Calculations on Sr₃Al₂As₄ (No. 15) (pressurized to 1 GPa) with r2SCAN yield a longest center-to-vertex distance in the Sr coordination polyhedron of 3.966 Å and a change in cell volume of -1.943 %.

With r2SCAN, we obtain for Sr₅MgO₆ (No. 12) (under biaxial strain of +2% in the (100) plane) a longest center-to-vertex distance in the Sr coordination polyhedron of 2.721 Å and a perpendicular strain ε_⊥ along the (100) normal of -1.325 %.

With r2SCAN, we obtain for strontium dialuminate (No. 15) (under biaxial strain of -1% in the (001) plane) a longest center-to-vertex distance in the Sr coordination polyhedron of 2.821 Å and a perpendicular strain ε_⊥ along the (001) normal of 0.637 %.

Calculations on SrCaMgPAs (No. 36) (pressurized to 0.5 GPa) with HSE06 yield a longest center-to-vertex distance in the Sr coordination polyhedron of 3.727 Å and a change in cell volume of -1.093 %.

Calculations on SrMoF₆ (No. 87) (uniaxial [110] strain of -1%) with r2SCAN (remark: doubtful: the cells may differ in a second way, such as a distortion that only some of them made, so their differences needn't come from the stated change) yield a longest center-to-vertex distance in the Sr coordination polyhedron of 2.433 Å.

With r2SCAN, we obtain for SrCa3Te2S2 (Cmmm) (-1.5% biaxial strain in the (001) plane) a longest center-to-vertex distance in the Sr coordination polyhedron of 3.126 Å and a perpendicular strain ε_⊥ along the (001) normal of 0.925 %.

With r2SCAN, we obtain for BaSrScNbO₆ (No. 8) (under biaxial strain of +1% in the (001) plane) a longest center-to-vertex distance in the Sr coordination polyhedron of 3.132 Å and a perpendicular strain ε_⊥ along the (001) normal of -0.667 %.

With PBEsol, we obtain for SrZn₂O₃ (No. 71) (under biaxial strain of -1.5% in the (001) plane) a longest center-to-vertex distance in the Sr coordination polyhedron of 2.652 Å and a perpendicular strain ε_⊥ along the (001) normal of 1.252 %.

Calculations on strontium stannate (No. 63) with r2SCAN yield a longest center-to-vertex distance in the Sr coordination polyhedron of 2.634 Å.

Calculations on Sr₂TaNbO₇ (No. 8) (under biaxial strain of -3% in the (001) plane) with r2SCAN yield a longest center-to-vertex distance in the Sr coordination polyhedron of 2.552 Å and a perpendicular strain ε_⊥ along the (001) normal of 4.206 %.

With r2SCAN, we obtain for strontium indate (No. 62) (under biaxial strain of -1.6% in the (001) plane) a longest center-to-vertex distance in the Sr coordination polyhedron of 2.727 Å and a perpendicular strain ε_⊥ along the (001) normal of 1.251 %.

Calculations on strontium aluminate (No. 62) with r2SCAN yield a longest center-to-vertex distance in the Sr coordination polyhedron of 2.594 Å.